hybrid DFT (HSE06) gives wurtzite-stannite Cu2ZnGeS4 [Pmn21] a calculated maximum bandgap in the neighbourhood of the Fermi energy of 1.829 eV and a calculated ε(lowest unoccupied) − ε(highest occupied) of 1.829 eV. When it is measured, the band gap is 2.0 eV (orthorhombic).
PBE0 predicts that SrRuTeO6 [P312] has a calculated maximum bandgap in the neighbourhood of the Fermi energy of 2.696 eV, a calculated ε(lowest unoccupied) − ε(highest occupied) of 2.696 eV and a highest spin magnetic moment among all atomic sites of 1.341 Bohr magnetons.
HSE12 gives CdCN2 [R-3m] a calculated maximum bandgap in the neighbourhood of the Fermi energy of 4.065 eV and a calculated ε(lowest unoccupied) − ε(highest occupied) of 4.065 eV.
HSE06+D3(BJ) gives the neutral point defect Vac_I (site 1 of 4) in I [C2] (24-atom cell) a calculated maximum bandgap in the neighbourhood of the Fermi energy of 0.713 eV, a calculated ε(lowest unoccupied) − ε(highest occupied) of 0.247 eV, a cell spin magnetic moment of 1 Bohr magnetons and a highest spin magnetic moment among all atomic sites of 0.150 Bohr magnetons. When undoped I (Cmce) is measured, the band gap is 1.3 eV.
DFT (LDA) predicts that C substituting for N (next to 2 In, 3 Sc and 1 Y) in Y3Sc2InN6 [Cm] (1 in 12) has a calculated maximum bandgap in the neighbourhood of the Fermi energy of 0.292 eV and a calculated ε(lowest unoccupied) − ε(highest occupied) of 0.000 eV.
BLYP predicts that Li4TeO5 [P-1] has a calculated maximum bandgap in the neighbourhood of the Fermi energy of 3.127 eV and a calculated ε(lowest unoccupied) − ε(highest occupied) of 3.127 eV.
hybrid DFT (HSE06) predicts that the point defect Y_Ba in Ba3Sr3As4P2 [P-62m] (1 in 9) has a calculated maximum bandgap in the neighbourhood of the Fermi energy of 0.682 eV and a calculated ε(lowest unoccupied) − ε(highest occupied) of 0.000 eV.
hybrid DFT (HSE06) gives Cd6Hg2PS7 [Cmm2] (middle pair) a calculated maximum bandgap in the neighbourhood of the Fermi energy of 1.035 eV, a calculated ε(lowest unoccupied) − ε(highest occupied) of 0.000 eV and a highest spin magnetic moment among all atomic sites of 0.388 Bohr magnetons.